ZnInGaO₄ (space group R3m), Si_Ga, ordered host, 1×10²⁰ defects per cm³ in charge state +1, excluding free-carrier scattering | r2SCAN + T-matrix and Boltzmann transport (remark: this method missed its lab check on dopants that give free carriers; the defect's scattering is probably a little low; the real, disordered material conducts heat much less well) | lattice thermal conductivity along the c axis at room temperature: 16.6 W/(m·K)
CHCHO adsorbate on Ir(100) | rev-vdW-DF2 | d_min(C–Ir), adsorbate C to surface Ir: 2.03 Å | d_min(O–Ir), adsorbate O to surface Ir: 2.11 Å | C–H bond length in the adsorbate: 1.10 Å | intra-adsorbate C–C bond length: 1.42 Å | C–O bond length in the adsorbate: 1.36 Å
amorphous SiC:H dielectric whose H atomic fraction is 42% (represented by Si₄₀C₄₄H₆₀), reaction Si-Si + H2S → Si-SH + H-Si of one molecule with one Si-Si bond, at one 2.4 Å bond selected for low transition-state energy, attacked Si coordinated by 3 C and 1 Si, leaving Si by 3 C and 1 Si, its other bonds at 96°, 101° and 118° to the breaking bond | PBE0-D3(BJ) on r2SCAN+rVV10 geometries (remark: not checked against measurements; the glass is a bond-switching model) | ΔE(free molecule + empty glass → pre-reaction complex): -0.37 eV
amorphous In-Ga-Zn oxide (In:Ga:Zn = 2:1:3), O atom (bonded to 2 In and 2 Zn; 2.60 Å from the defect) at interstitial H (charge -1; as a hydroxyl; nearest metals In at 2.3 Å, In at 2.5 Å, Zn at 2.5 Å, Zn at 2.6 Å and Zn at 2.7 Å) | LAK on r2SCAN geometries (remark: such values missed their lab check; a learned potential made the glass; metals trap two of the electrons, and in HSE06 such forms are almost never as stable as charge +1) | ¹⁷O quadrupolar coupling constant C_Q: -1.66 MHz
homogeneous gas-phase protolytic reaction between MoOCl₄ and CH₃CH₂OH producing MoO(CH₃CH₂O)Cl₃ and HCl | ωB97X-D3(BJ) | ΔS_rxn at 298 K and 1 bar: -19.0 J/(mol K) | ΔZPE of reaction: -9.1 kJ/mol
[Sn(C₂H₄NO₂)(OH)₄]⁻ dissolved in water, octahedral, singlet, ligand bound by 1 amine N and 1 carboxyl O; ligand, in any protonation state: glycinate | B3LYP-D4/C-PCM with 12 explicit outer waters | average bond distance between Sn and the carboxyl O of the ligand: 2.154 Å | average Sn–N(amine) bond length: 2.229 Å | average Sn–O distance to the hydroxo ligands: 2.067 Å | no. of H-bonds donated to outer H₂O: 4 | count of accepted hydrogen bonds from outer-sphere water: 10
Si dangling bond (Ge, O, Si back bonds) near the interface in HfO₂/SiO₂/Si₀.₅Ge₀.₅(001) strained to match Si, 0.4 Å into the Si0.5Ge0.5 from interface 4, the lower (001) face of Si0.5Ge0.5 against SiO2, total charge 0, reaction: Si-H + H′2 → Si-H′ + HH′ | r2SCAN+rVV10 (remark: one path at one site in one model; the same calculation in HSE06 missed its lab check) | barrier for the forward reaction: 2.32 eV
Co(Me-amd)2 adsorbed on Si-terminated CoSi2(111) precovered with 2.7 N(CH3)2 per nm², 1.49 nm² cell, Me-amd: N,N'-dimethylacetamidinate | rev-vdW-DF2 (remark: an adsorbed state may be short-lived) | length of the longest Co-N bond within the adsorbed species: 2.27 Å
amorphous In-Ga-Zn oxide (In:Ga:Zn = 4:2:3), In atom (bonded to 6 O; 3.87 Å from the defect) at an O vacancy holding one H (charge -1; as H on metal; the missing O was bonded to 1 In, 1 Ga and 2 Zn; nearest metals Zn at 1.6 Å, Ga at 1.7 Å, Zn at 2.0 Å, In at 2.6 Å and Zn at 3.2 Å) | r2SCAN (remark: such values missed their lab check, which had only other elements; a learned potential made the glass; it may ionize in a larger cell; metals trap two of the electrons, and in HSE06 such forms are almost never as stable as charge +1; the sign means little, as η is near 1) | indium-115 quadrupolar coupling C_Q: -270 MHz | electric field gradient asymmetry parameter: 0.94
gas-phase dissociative ionization e⁻ + NbCl4(SMe) → NbCl4 + SMe⁺ (rearranged) + 2 e⁻ | r2SCAN-D4//ωB97X-D3(BJ) (remark: not checked against measurements) | thermochemical threshold Eth(0 K): 10.19 eV
amorphous indium titanium oxide (In:Ti = 5:1 in atomic ratio) with interstitial hydrogen, mean across sites, EF at CBM, reservoir ½H₂ | HISS (remark: a learned potential made the glass; not checked against measurements; single trapped electrons weren't searched, and may be lower in hybrids; some of its traps are shallow in r2SCAN, and may ionise in a larger cell) | formation energy of the defect in the -1 charge state: 0.20 eV
monoclinic ZrO₂, S_O, charge +3, spin 1/2, on the O site with 3 Zr at a mean 2.09 Å, about C1 symmetry, nucleus: S with 1 O at 1.64 Å and 4 Zr at 2.52 to 3.09 Å, part of the defect and with the most spin | PBEsol on HSE06 geometries (remark: this charge is never the stable one) | ∫(ρ↑ − ρ↓) dV over the atom's Voronoi cell: 0.470 electrons
In on Zr's site in amorphous ZrB2, mean over sites | RPBE on r2SCAN geometries (remark: not checked against measurements; a learned potential made the glass) | substitution energy relative to bulk In and bulk Zr: 3.30 eV
reaction HI* → H* + I* on Ru(0001) precovered with 2.9 tmm per nm², 1.02 nm² cell, tmm: trimethylenemethane | harmonic transition-state theory on rev-vdW-DF2 (remark: this method missed its lab check on clean surfaces' barriers; any barrier to entering the layer is left out) | log10 of the unblocked reaction probability per gas-surface encounter at 300 °C (no blocking by the layer): -2.3
rutile TiO₂, Co_Ti, total magnetic moment 1 μB for q = 0 and 2 μB for q = -1, metastable configuration at q = -1 | DD-r2SCAN + one-dimensional multiphonon theory with HSE06 coupling (remark: the same atoms are lower as another defect; a lower electronic state was found; depends on the cell's size; from an extrapolated curve; such values missed their lab check badly, and real capture can be far faster) | σn (direct multiphonon, 300 K, q = 0): 2.2e-21 cm²
complex of MoO(SiCl₃)F₃ with HF resulting from gas-phase silyl group transfer between MoOF₄ and SiHCl₃, singlet state | ωB97X-D3(BJ) | ΔS(298 K, 1 bar) relative to separated reactants: -143.6 J/(mol K) | Hirshfeld partial charge summed over the first reactant's atoms: -0.14 e
the reaction H2* → 2 H* on Si-terminated TaSi2(10-12) precovered with 5.2 Cl per nm², 1.53 nm² cell | r2SCAN+rVV10//rev-vdW-DF2 (remark: not checked against measurements) | energy change of the surface reaction, each species adsorbed on its own: -0.52 eV
amorphous GaZnO_x (Ga/Zn = 2/1), O atom (bonded to 2 Ga and 1 Zn; 3.89 Å from the defect) at an O vacancy (charge +2; the missing O was bonded to 2 Ga and 1 Zn; nearest metals Zn at 2.6 Å, Zn at 3.0 Å, Ga at 3.1 Å, Ga at 3.2 Å and Ga at 3.6 Å) | r2SCAN (remark: not checked against measurements; a learned potential made the glass; without the cell's charged background, about 0.2 eV higher per unit of positive charge; with the core hole its sign may differ) | O 1s XPS binding energy shift (initial-state approximation) referenced to the mean of all O sites in the defect-free film: 0.19 eV | initial-state ΔBE(O 1s) vs. the same atom without the defect: -0.06 eV
monoclinic HfO2 (space group P21/c), C on O's site next to Mg on Hf's site, charge 0, spin 1, on the O site with 3 Hf at a mean 2.08 Å, about C1 symmetry, nucleus: Hf with 6 O at 2.03 to 2.28 Å and 1 C at 2.47 Å, 2.47 Å from the atom with the most spin | r2SCAN on HSE06 geometries (remark: the ground state is unsure; the isotropic part lacks core polarization) | A_iso(¹⁷⁷Hf): 45.0 MHz | dipolar ¹⁷⁷Hf hyperfine coupling constant T (A∥ = a_iso + 2T): 4.38 MHz
dissociation of adsorbed Al(C₂H₅)₃ into adsorbed Al(C₂H₅)₂ and C₂H₅ on mixed Al/Co-terminated CoAl(110) precovered with 14.3 aluminum atoms per nm², in-plane cell area 0.91 nm² | harmonic transition-state theory on r2SCAN+rVV10//rev-vdW-DF2 (remark: the same calculation in rev-vdW-DF2 missed its lab check on clean surfaces' barriers; an adsorbed state may be short-lived; it may split as it lands; the saddle has no imaginary mode on a rigid slab; the slab's lower magnetic state isn't used; may be too fast, as any rise to the separated fragments isn't counted) | log10 of the forward rate constant in s⁻¹ at 200 °C: 12.5 | log10 of the forward rate constant in s⁻¹ at 300 °C: 12.6 | log10 of the forward rate constant in s⁻¹ at 400 °C: 12.6
splitting of chemisorbed N(CH₃)₂ into adsorbed CH₃NCH₂ and a hydrogen adatom on Si-terminated Mo₅Si₃(110) | rev-vdW-DF2 (remark: this method missed its lab check) | activation energy from the adsorbed reactant: 1.46 eV
β-Si₃N₄(0001) (6.0 NH₂/nm², 6.0 NH/nm²) after adding 5.3 HCl/nm², one impact of a neutral 50 eV Ar atom, normal incidence (θ = 0°), target point 0.1 Å from the highest Si atom, passing 1.22 Å from H 4.1 Å above the top and 0.33 Å from H 3.1 Å above the top, slab held at 0 K, depth below the uppermost host atom (negative values above it) | r2SCAN molecular dynamics (remark: the total energy wasn't well conserved; one trajectory, not a mean) | kinetic energy of the projectile at t = 0.8 fs: 50.01 eV | kinetic energy of the projectile at t = 5 fs: 49.97 eV | kinetic energy of the projectile at t = 9.2 fs: 49.33 eV | kinetic energy of the projectile at t = 13.4 fs: 45.53 eV | kinetic energy of the projectile at t = 17.7 fs: 34.93 eV | kinetic energy of the projectile at t = 18.6 fs: 32.62 eV
an antiparallel bilayer of MgCl2 on HfS2 in AbC BaC stacking, sites lettered from the bottom, anions in capitals, strained to a common lattice | optB86b-vdW (remark: not checked against measurements) | valence-band maximum (VBM) vs. vacuum above the slab: -6.411 eV | CBM vs. vacuum (top surface): -5.220 eV
V_Ge center in the near-interface region of SiO₂-on-Si₀.₇₅Ge₀.₂₅(110) with Si₀.₇₅Ge₀.₂₅ strained in plane to Si, d_int = 6.5 Å in Si₀.₇₅Ge₀.₂₅ (interface #2), 1NN shell: 1 Ge, 3 Si | HSE06 (remark: one site in one model; includes a wider rearrangement of the stack; this method missed its lab check; includes rebonding) | vertical charge transition level above the Si₀.₇₅Ge₀.₂₅ VBM (charge -1 → -2): 1.02 eV | lattice relaxation energy following the vertical -1 → -2 transition: 0.23 eV | vertical charge transition level above the Si₀.₇₅Ge₀.₂₅ VBM (charge -2 → -1): 0.43 eV | lattice relaxation energy following the vertical -2 → -1 transition: 0.35 eV | 1D configuration coordinate offset ΔQ, charge states -1/-2: 6.3 amu^½ Å